{"formula": "surface formed when 4.7 Cl atoms per nm² are added to clean Ge(100) with p(2×2) dimer buckling", "case": "recoil ejection of Cl from the surface, chlorine at the very top of the slab, attached through 1 Cl–Ge bond, recoiling perpendicularly outward, 0 K, 1.28 nm² cell", "xc": "HSE06 on r2SCAN geometries", "remark": "the same calculation in r2SCAN missed its lab check on differences between elements' cohesive energies", "energy to remove a neutral Cl atom to infinity without relaxation [eV]": 3.53}
{"formula": "fluorinated wurtzite ZnO(0001), with 5.6 bridging F per nm²", "case": "recoil ejection of O from the surface, momentum imparted along the outward normal to O lying 1.69 Å below the uppermost atom and held to the surface by 4 O-Zn bonds, 1.08 nm² surface cell at 0 K", "xc": "PBEsol on r2SCAN geometries", "remark": "not checked against measurements", "energy to remove a neutral O atom to infinity without relaxation [eV]": 7.08}
{"formula": "initially clean Cu(111) with 6.1 N atoms added per nm²", "case": "recoil ejection of CuN from the surface, kick along the outward normal to the group CuN as a whole with ligands that it shared with its neighbours, which has 5 Cu-Cu, 1 Cu-N and 3 N-Cu bonds to the surface and whose Cu is outermost, 0.66 nm² cell at 0 K", "xc": "r²SCAN", "remark": "this method missed its lab check on differences between elements' cohesive energies", "energy to remove a neutral CuN fragment to infinity without any relaxation [eV]": 7.35}
{"formula": "AlN(0001) surface with F at three-quarter coverage with respect to the top Al layer", "case": "recoil ejection of AlF from the surface, outward-normal kick to the whole AlF group incl. shared ligands, 3 Al-N and 1 F-Al bonds to the surface, Al 1.81 Å below the highest atom, 1.00 nm² cell, 0 K", "xc": "RPBE on r2SCAN geometries", "remark": "not checked against measurements", "energy to remove a neutral AlF fragment to infinity without any relaxation [eV]": 8.50}
{"formula": "initially clean Mo(100) with 1.3 Cl atoms added per nm²", "case": "recoil ejection of Cl from the surface, momentum imparted along the outward normal to the topmost atom, Cl, held to the surface by 2 Cl-Mo bonds, 0.79 nm² surface cell at 0 K", "xc": "r²SCAN", "remark": "this method missed its lab check on differences between elements' cohesive energies", "energy to remove a neutral Cl atom to infinity without relaxation [eV]": 4.64}
{"formula": "CH₃-functionalized amorphous SiO₂ (4.1 Si-CH₃ per nm²)", "case": "recoil ejection of Si from the surface, momentum imparted along the outward normal to Si lying 5.60 Å below the uppermost atom and held to the surface by 4 Si-O bonds, 1.45 nm² surface cell at 0 K", "xc": "r²SCAN", "remark": "not checked against measurements; a learned potential made the glass", "energy to remove a neutral Si atom to infinity without relaxation [eV]": 21.27}
{"formula": "Si(100)-(2×1):Br with one Br per dimer Si atom", "case": "recoil ejection of Si from the surface, outward kick perpendicular to the surface on the Si atom (4 Si-Si surface bonds, 3.31 Å below the top atom), 1.18 nm² supercell at 0 K", "xc": "r2SCAN+rVV10 on r2SCAN geometries", "remark": "the same calculation in r2SCAN missed its lab check on differences between elements' cohesive energies", "energy to remove a neutral Si atom to infinity without relaxation [eV]": 9.00}
{"formula": "non-crystalline Al₂O₃ with F, in reconstructed form", "case": "recoil ejection of AlF from the surface, Al at z_top − 2.99 Å (z_top = highest atom), AlF kicked as one unit along the outward normal with its shared ligands, bonded to the surface via 4 Al-O, 1 Al-F and 1 F-Al, A = 1.11 nm², T = 0 K", "xc": "r2SCAN+rVV10 on r2SCAN geometries", "remark": "not checked against measurements; a learned potential made the glass", "energy to remove a neutral AlF fragment to infinity without any relaxation [eV]": 13.66}
{"formula": "hydroxylated monoclinic HfO2(001), with 7.6 bridging OH per nm², then modified (OH replaced by Br: 5.7 per nm²)", "case": "recoil ejection of HfBr from the surface, Hf at z_top − 2.67 Å (z_top = highest atom), HfBr kicked as one unit along the outward normal with its shared ligands, bonded to the surface via 4 Hf-O, 1 Hf-Br and 1 Br-Hf, A = 1.06 nm², T = 0 K", "xc": "r2SCAN+rVV10 on r2SCAN geometries", "remark": "not checked against measurements", "energy to remove a neutral HfBr fragment to infinity without any relaxation [eV]": 19.26}
{"formula": "reconstructed OH-terminated amorphous InGaZnO₄ surface after OH-to-Br exchange at 5.2 nm⁻²", "case": "recoil ejection of GaBr from the surface, kick along the outward normal to the group GaBr as a whole with ligands that it shared with its neighbours, which has 4 Ga-O and 1 Br-In bonds to the surface and whose Ga lies 2.33 Å below the highest atom, 1.16 nm² cell at 0 K", "xc": "r2SCAN+rVV10 on r2SCAN geometries", "remark": "not checked against measurements; a learned potential made the glass", "energy to remove a neutral GaBr fragment to infinity without any relaxation [eV]": 9.84}
{"formula": "Si₀.₅Ge₀.₅(100)-(2×1) with one H on each dimer atom, then O added at 6.5 per nm²", "case": "recoil ejection of SiO from the surface, Si at z_top − 2.45 Å (z_top = highest atom), SiO kicked as one unit along the outward normal with its shared ligands, bonded to the surface via 1 Si-Ge, 2 Si-O and 1 O-Si, A = 1.22 nm², T = 0 K", "xc": "r²SCAN", "remark": "not checked against measurements", "energy to remove a neutral SiO fragment to infinity without any relaxation [eV]": 12.45}